Simulation summary

formula	space group	case	method	remark	length of the most stretched Al–Al bond at 10% tensile strain [angstrom]	length of the most stretched Al–Al bond at 12.5% tensile strain [angstrom]	length of the most stretched Al–Al bond at 15% tensile strain [angstrom]	length of the most stretched Al–Al bond at 17.5% tensile strain [angstrom]	length of the most stretched Al–Al bond at 20% tensile strain [angstrom]	length of the most stretched Al–Al bond at 22.5% tensile strain [angstrom]
Al2Pt	Fm-3m, no. 225	CaF2-type, uniaxial tensile stress along [100] superimposed on a fixed hydrostatic pressure of 4 GPa, other stresses relaxed, stress and strain measured from the pressurized state	r²SCAN	past the first instability in r2SCAN	3.216	3.289	3.362	3.435	3.508	3.582